Task: estimate the transition-state theory on r2SCAN+rVV10 result for the reaction C2H5O* + H* → EtOH at a full inhibitor layer of ethanol (bound by EtOH + OH* → C2H5O* + H2O; 5.4 per nm²) on a-Al₂O₃ with a surface OH coverage of 7.2 per nm² (1.11 nm² supercell) (remark: this method missed its lab check on layers' densities and losses; one patch of a glass that a learned potential made; the loss may only thin the layer; the slab has a lower form).
Answer: log₁₀ of the net reaction rate per surface site (s⁻¹) at 150 °C, side reactions ignored 7.3, log₁₀ of the net reaction rate per surface site (s⁻¹) at 250 °C, side reactions ignored 9.1, log₁₀ of the net reaction rate per surface site (s⁻¹) at 350 °C, side reactions ignored 10.3 and log₁₀ of the net reaction rate per surface site (s⁻¹) at 450 °C, side reactions ignored 11.0

Q: What does transition-state theory on HSE06-D3(BJ)//r2SCAN+rVV10 give for the reaction O-[C4H12NSi]* + Ru(EtCp)2 → O-Ru(EtCp)* + [C4H12NSi]EtCp (Ru(EtCp)2 = bis(ethylcyclopentadienyl)ruthenium) at a full inhibitor layer of bis(dimethylamino)dimethylsilane (bound by SiMe2(NMe2)2 + H* → SiC4H12N* + C2H7N; 0.7 per nm²) on methylated a-SiO₂ (SiOCH model) with 2.8 Si-CH₃ and 1.4 OH per nm² (surface cell area 1.45 nm², p = 10 Pa) (remark: not checked against measurements; a higher saddle may lie on the way; from a constrained structure, not a true saddle; one patch of a glass that a learned potential made; the slab may have a lower form; with estimated vibrations)?
A: The log₁₀ of the net reaction rate per surface site (s⁻¹) at 150 °C, side reactions ignored is -41.0, the log₁₀ of the net reaction rate per surface site (s⁻¹) at 250 °C, side reactions ignored is -33.4 and the log₁₀ of the net reaction rate per surface site (s⁻¹) at 350 °C, side reactions ignored is -28.2.

Q: What does transition-state theory on ωB97M-V//r2SCAN+rVV10 give for the reaction O-H* + HfCp2Me2 → O-Hf(C5H5)Me2* + CpH (HfCp2Me2 = bis(cyclopentadienyl)dimethylhafnium) at a full inhibitor layer of bis(dimethylamino)dimethylsilane (bound by SiMe2(NMe2)2 + H* → SiC4H12N* + C2H7N; 1.7 per nm²) on a-HfO₂ with a surface OH coverage of 6.7 per nm² (surface cell area 1.19 nm², p = 10 Pa) (remark: not checked against measurements; an upper limit; from a constrained structure, not a true saddle; includes a rearrangement of the surface; one patch of a glass that a learned potential made; the final products' energy is unknown; the true top may be higher; with estimated vibrations)?
A: The log₁₀ of the net reaction rate per surface site (s⁻¹) at 150 °C, side reactions ignored is -24.3, the log₁₀ of the net reaction rate per surface site (s⁻¹) at 250 °C, side reactions ignored is -20.1 and the log₁₀ of the net reaction rate per surface site (s⁻¹) at 350 °C, side reactions ignored is -17.3.

Q: What does transition-state theory on optB88-vdW//r2SCAN+rVV10 give for the reaction Hf(NEtMe)4 → Hf(NEtMe)3* + NEtMe* (Hf(NEtMe)4 = tetrakis(ethylmethylamido)hafnium) at a full inhibitor layer of ethanol (bound by EtOH → C2H5O* + ½ H2; 6.7 per nm²) on clean W(110) (surface cell area 1.48 nm², p = 10 Pa) (remark: not checked against measurements; from a constrained structure, not a true saddle; the final products' energy is unknown; the inhibitors move aside, over an unknown barrier; with estimated vibrations)?
A: The log₁₀ of the net reaction rate per surface site (s⁻¹) at 150 °C, side reactions ignored is -64.2, the log₁₀ of the net reaction rate per surface site (s⁻¹) at 250 °C, side reactions ignored is -53.3 and the log₁₀ of the net reaction rate per surface site (s⁻¹) at 350 °C, side reactions ignored is -45.8.

Task: estimate the transition-state theory on r2SCAN+rVV10 result for the reaction [C5H9O2]* + MoCl5 → Cl* + [C5H9O2]MoCl4 at a full inhibitor layer of pivalic acid (bound by tBuCOOH + NH2* → C5H9O2* + NH3; 3.4 per nm²), less one molecule per cell, on a-Si₃N₄ with an areal density of 4.3 per nm² for NH₂ and 4.3 per nm² for NH (surface cell area 1.16 nm², p = 10 Pa) (remark: not checked against measurements; its edge-sharing tetrahedra may be unusually reactive; one patch of a glass that a learned potential made; the slab has a lower form; with estimated vibrations).
Answer: log₁₀ of the net reaction rate per surface site (s⁻¹) at 250 °C, side reactions ignored -19.7, log₁₀ of the net reaction rate per surface site (s⁻¹) at 400 °C, side reactions ignored -15.8 and log₁₀ of the net reaction rate per surface site (s⁻¹) at 550 °C, side reactions ignored -13.3

Task: estimate the transition-state theory on r2SCAN+rVV10 result for the reaction C4H10O3P* + H2 → BuPO3H2 + H* at a full inhibitor layer of butylphosphonic acid (bound by BuPO3H2 → PC4H10O3* + ½ H2; 5.4 per nm²) on clean Cu(111) (surface cell area 1.48 nm², p = 10 Pa) (remark: this method missed its lab check on layers' densities and losses; includes a rearrangement of the surface; other bonds change too; the saddle may be that of another motion; the top comes before the co-reactant splits).
Answer: log₁₀ of the net reaction rate per surface site (s⁻¹) at 150 °C, side reactions ignored -9.5, log₁₀ of the net reaction rate per surface site (s⁻¹) at 250 °C, side reactions ignored -6.8, log₁₀ of the net reaction rate per surface site (s⁻¹) at 350 °C, side reactions ignored -5.2 and log₁₀ of the net reaction rate per surface site (s⁻¹) at 450 °C, side reactions ignored -4.0

Q: What does transition-state theory on optB88-vdW//r2SCAN+rVV10 give for the reaction HfCp2Me2 → Hf(C5H5)Me2* + C5H5* (HfCp2Me2 = bis(cyclopentadienyl)dimethylhafnium) on clean Ru(0001) (surface cell area 1.01 nm², p = 10 Pa) (remark: r2SCAN+rVV10 missed its lab check on sticking probabilities; a higher saddle may lie on the way; crowded by its periodic images)?
A: The log₁₀ of the net reaction rate per surface site (s⁻¹) at 150 °C, side reactions ignored is 4.1, the log₁₀ of the net reaction rate per surface site (s⁻¹) at 250 °C, side reactions ignored is 4.1, the log₁₀ of the net reaction rate per surface site (s⁻¹) at 350 °C, side reactions ignored is 4.1 and the log₁₀ of the net reaction rate per surface site (s⁻¹) at 450 °C, side reactions ignored is 4.0.

Task: estimate the transition-state theory on r2SCAN+rVV10 result for the reaction Mo(PhEt)2 → C16H19Mo* + H* (by C-H scission, on the surface's metal atoms; Mo(PhEt)2 = bis(ethylbenzene)molybdenum) at a full inhibitor layer of 3-hexyne (bound by hexyne → C6H9* + ½ H2; 2.8 per nm²), less one molecule per cell, on bare TiN(100) (1.78 nm² cell, gas at 10 Pa) (remark: not checked against measurements; a spectator ligand has slipped on or left its metal; a structure isn't fully relaxed; an unconfirmed saddle; assumes that the H is carried off; with estimated vibrations).
Answer: log₁₀ of the net reaction rate per surface site (s⁻¹) at 150 °C, side reactions ignored -5.4, log₁₀ of the net reaction rate per surface site (s⁻¹) at 250 °C, side reactions ignored -4.8 and log₁₀ of the net reaction rate per surface site (s⁻¹) at 350 °C, side reactions ignored -4.3

Task: estimate the transition-state theory on optB88-vdW//r2SCAN+rVV10 result for the reaction C2H3O2* → C2H3O* + O* at a full inhibitor layer of acetic acid (bound by AcOH → C2H3O2* + ½ H2; 6.8 per nm²) on clean Co(0001) (1.47 nm² supercell) (remark: r2SCAN+rVV10 missed its lab check on layers' densities and losses; faster ways of decomposing weren't searched; other bonds change too; the product can fall back, so it assumes a further step that takes 1 s; the products may lie far above their lowest places).
Answer: log₁₀ of the net reaction rate per surface site (s⁻¹) at 150 °C, side reactions ignored -12.2, log₁₀ of the net reaction rate per surface site (s⁻¹) at 250 °C, side reactions ignored -9.9, log₁₀ of the net reaction rate per surface site (s⁻¹) at 350 °C, side reactions ignored -8.3 and log₁₀ of the net reaction rate per surface site (s⁻¹) at 450 °C, side reactions ignored -7.1

Task: estimate the transition-state theory on rev-vdW-DF2//r2SCAN+rVV10 result for the reaction C4H9S* → C4H8 + SH* at a full inhibitor layer of butanethiol (bound by BuSH + OH* → C4H9S* + H2O; 4.1 per nm²) on amorphous MoO3 with 4.1 OH per nm² (a model of molybdenum's native oxide) (1.46 nm² cell) (remark: r2SCAN+rVV10 missed its lab check on layers' densities and losses; its electronic state is in doubt; may be too low, as electrons probably enter the slab's coarsely sampled conduction band; one patch of a glass that a learned potential made; the loss may only thin the layer).
Answer: log₁₀ of the net reaction rate per surface site (s⁻¹) at 150 °C, side reactions ignored -9.0, log₁₀ of the net reaction rate per surface site (s⁻¹) at 250 °C, side reactions ignored -4.7, log₁₀ of the net reaction rate per surface site (s⁻¹) at 350 °C, side reactions ignored -1.7 and log₁₀ of the net reaction rate per surface site (s⁻¹) at 450 °C, side reactions ignored 0.4

Q: What does transition-state theory on r2SCAN+rVV10 give for the reaction Ru(dmbd)(CO)3 → Ru(dmbd)(CO)2* + CO (Ru(dmbd)(CO)3 = tricarbonyl(2,3-dimethylbutadiene)ruthenium) on a-Ta₂O₅ with a surface OH coverage of 4.7 per nm² (surface cell area 1.27 nm², p = 10 Pa) (remark: this method missed its lab check on sticking probabilities; one patch of a glass that a learned potential made; other bonds change too; the slab has a lower form)?
A: The log₁₀ of the net reaction rate per surface site (s⁻¹) at 150 °C, side reactions ignored is -8.9, the log₁₀ of the net reaction rate per surface site (s⁻¹) at 250 °C, side reactions ignored is -7.4, the log₁₀ of the net reaction rate per surface site (s⁻¹) at 350 °C, side reactions ignored is -6.3 and the log₁₀ of the net reaction rate per surface site (s⁻¹) at 450 °C, side reactions ignored is -5.5.